First-principles data

With r2SCAN, we obtain for PtTl₂Cl₆ (Fm3̄m) (temperature: 600, doping: 21) a conductivity mass with 10²¹ electrons per cm³ at 600 K of 1.02 mₑ, a complexity factor with 10²¹ electrons per cm³ at 600 K of 1.6, a peak power factor with electrons at 600 K for 10 fs along the best axis of 23.5 μW/(cm K²), a conductivity mass with 10²¹ holes per cm³ at 600 K of 2.70 mₑ, a complexity factor with 10²¹ holes per cm³ at 600 K of 2.3 and a peak power factor with holes at 600 K for 10 fs along the best axis of 40.6 μW/(cm K²).
Calculations on Ba2MgCl6 (P-62m) with HSE06 yield a computed band gap of 4.84 eV.